{"compound": "Hf2Ta3C5", "space_group": "C2/m", "method": "PET-MAD-S 1.6 (machine-learned potential)", "bulk modulus K [GPa]": 243}
{"compound": "AgInSn2", "space_group": "P-3m1", "method": "DFT (PBEsol)", "near-Fermi-level density of states (DOS, window half-width ≈ 0.2 eV) [states/eV per atom]": 0.394, "average band velocity magnitude at EF [10⁵ m/s]": 8.932}